* 2H-AlN, C(N)-V(N), charge +3, Cs symmetry: DFT-r2SCAN interatomic distance d_C–Al from the defect C, averaged over 2 adjacent Al atoms 1.910 Å, total spin magnetic moment 1 μB
* amorphous indium gallium zinc oxide with an atomic ratio of In:Ga:Zn = 1:2:1, O atom (bonded to 1 In and 2 Ga; to 2 Ga and 1 Zn without the defect; 3.03 Å from the defect) at interstitial H (charge +1; as a hydroxyl; nearest metals Ga at 2.5 Å, Zn at 2.5 Å, Zn at 2.6 Å, In at 2.8 Å and Ga at 3.0 Å): DFT-r2SCAN (remark: such values missed their lab check; a learned potential made the glass) NQCC C_Q for ¹⁷O 5.93 MHz, EFG tensor asymmetry 0.67
* zinc-blende InP in F-43m, As(In) center, charge +1, 1 unpaired electron: DFT-r2SCAN minimum principal value of the onsite force-constant tensor Φii of the arsenic atom 8.1 eV/Å², As self-force constant in the principal direction of intermediate stiffness 8.1 eV/Å², on-site spring constant k_max of arsenic in the direction of greatest stiffness 8.4 eV/Å²
* gas-phase dissociation SbCl2(OSiMe3) → SbCl2 + OSiMe3: CCSD(T)//ωB97X-D3(BJ) (remark: not checked against measurements) bond dissociation energy at 0 K 4.01 eV
* gaseous NiMe2(tmeda), name: dimethyl(tetramethylethylenediamine)nickel: ωB97X-D3(BJ) Ni–C distance (center to ligand) 1.918 Å, Ni–N distance (center to ligand) 2.087 Å, C-Ni-C bond angle 87 deg, C-Ni-N bond angle (min.) 94 deg, largest ∠C–Ni–N 178 deg, N-Ni-N bond angle 85 deg
* IrSi in Pnma, manganese interstitial migration, axes b < a < c: DFT-r2SCAN (remark: not checked against measurements) migration energy along [010] 1.35 eV, migration barrier within the (100) plane 1.40 eV, migration barrier in all three dimensions 1.75 eV, highest saddle-point energy along the Mn diffusion path relative to bulk Mn 2.90 eV
* Nb2N in P-31m, interstitial Cl, another low site, Cl takes a site of N and pushes that atom out, Cl next to 6 Nb, host N displaced off the lattice sites, 0.04 Å from the nearest ideal N site: DFT-r2SCAN Cl LVM energy (lowest of 3 modes, fixed host) 41 meV, Cl LVM energy (middle of 3 modes, fixed host) 44 meV, highest vibrational mode energy ħω of Cl (host atoms fixed) 46 meV
* bilayer of WSiGeN4 (N-Ge-N-W-N-Si-N from the bottom) on MoSi2N4 in AbBcBbA BcCaCcB stacking, sites lettered from the bottom, anions in capitals, strained to a common lattice: HSE06 on r2SCAN+rVV10 geometries (remark: not checked against measurements) calculated E_gap 2.11 eV